Calculations on Zr2CO [C2/c] with isotropic Eliashberg theory in r2SCAN yield an isotropic Migdal–Eliashberg critical temperature of 2.6 K.
Calculations on β-ditantalum hydride(001) surface [C222] with r2SCAN yield a γ_surf of 2.13 J m-2.
Calculations on Y3AsO7 [Cmcm] (without spin polarization) with r2SCAN yield a volume per atom of 12.4 A^3/atom.
With HSE06, we obtain for Mg2InSbO6 [R3] a computed band gap Eg of 4.07 eV.
Calculations on calcium metaborate(I) with DD-r2SCANH yield a computed band gap Eg of 9.33 eV.
With r2SCAN+D4, with independent particles, we obtain for Bi8S3 [R-3m] a film extinction coefficient at 193 nm of 1.46 and a n_film(193 nm) of 0.80.
With r2SCAN, we obtain for HoMn2Al2C [P4/mmm] (remark: 4f levels left out) a computed band gap Eg of 0.00 eV.
Calculations on NdSb2 [Cmce] with r2SCAN+rVV10 (remark: 4f moments left out) yield a net magnetization of 0.00 Bohr magnetons per atom.
Calculations on K2HgSnTe4 [I-42m] with HSE06 yield a computed band gap Eg of 1.27 eV.
With r2SCAN, we obtain for HfSnO4 [P2/c] a maximum phonon frequency ω_max at the Gamma point (no NAC) of 761 cm^-1, a Raman efficiency of the most intense line between 120 and 400 cm⁻¹ of 39.7 10⁻⁹ per cm and steradian, a fraction of the full spectrum's integrated Raman intensity due to the strongest line from 120 to 400 cm⁻¹ of 11 % and a total Raman scattering efficiency in the 120–400 cm⁻¹ range (excluding LO modes) of 113.3 10⁻⁹ per cm and steradian.
Calculations on CaB2C6 [Fmm2] with a fit to the RPA's screening (on r2SCAN's bands) yield an inverse screening length of 1.25 Å⁻¹.
With r2SCAN+rVV10, we obtain for In3Te2Se2(201) surface [C2/m] a WF of 4.45 eV.
Calculations on LaBiO3 [R3c] with r2SCAN yield a net magnetization of 0.00 Bohr magnetons per atom.
Calculations on Cu2ZrSe2S [C2/m] with an optimally tuned hybrid with spin-orbit coupling yield a computed band gap Eg of 1.35 eV.
Calculations on MnPtAl [P6_3/mmc] with r2SCAN yield a width of the photon-energy range with indefinite permittivity of 0.00 eV, a chroma √(a*² + b*²) of 6, a color coordinate L* of 79, a redness (a*) of 0.00, a yellowness (b*) of 6 and a lowest principal plasma energy of 6.29 eV.
Calculations on Cd3Te2Se [Imm2] with r2SCAN+rVV10 yield a net magnetization of 0.00 Bohr magnetons per atom.
With r2SCAN, we obtain for ZrTiCo [Pnma] a ΔEf of -0.23 eV atom⁻¹.
Calculations on WMo [P4/nmm] with r2SCAN yield an electron-phonon resistivity at 300 K of 6.1 uOhm cm.
Calculations on chalcopyrite-type zinc silicon phosphide with PBEsol, with HSE06's band energies yield an acoustic scattering fraction of the p-type resistivity ρac/ρ (nearest 5%) of 10 %, a τm (holes) of 110 fs, a μh along c (tetragonal, trigonal or hexagonal) of 440 cm²/(V s), a hole mobility along the highest-mobility axis (full matrix elements) of 440 cm²/(V s), a magnitude of the Seebeck coefficient at a hole concentration of 10¹⁸ cm⁻³ in that model of 370 μV K⁻¹ and a hole DOS effective mass from the HSE06 band structure of 0.50 mₑ.
With r2SCAN, we obtain for ScInN2 [Pmc21] a K0 of 142 GPa.
With HSE06, harmonic, we obtain for YbAgS2 [I4_1/amd] a highest zone-centre mode wavenumber from HSE06 neglecting LO/TO splitting of 293 cm^-1, a largest imaginary phonon frequency (HSE06, given as negative, 0 if none) of -77 cm^-1, a lowest ω_opt(Γ) from HSE06 (< 0 if imaginary) of -22 cm^-1, a minimum phonon frequency over cell-doubling q-points from HSE06 (negative values denote imaginary frequencies) of -77 cm^-1 and a HSE06 maximum phonon frequency ω_max of 335 cm^-1.
Calculations on Pd4Zn9 [I-42m] with r2SCAN yield an intermediate principal plasma energy normalized to the largest of 0.99, a solar-weighted absorptance of a planar surface of 30 %, a light transmittance τv of a layer of thickness 10 nm under daylight illumination of 32 %, a plasmonic figure of merit −ε′/ε″ at 532 nm of 0.299, a spectral reflectance at 532 nm of 54 % and a reflectivity difference ΔR between polarisations at λ = 532 nm of 4 points.
Calculations on Mn3CoSi4 [R3] with Meep, on r2SCAN yield a wire-grid PER at 365 nm of 26.7 dB and a WGP transmittance at 365 nm of 66 %.
Calculations on MgZnNiTi3O9 [P3] with r2SCAN+U yield a volume per atom of 10.2 A^3/atom.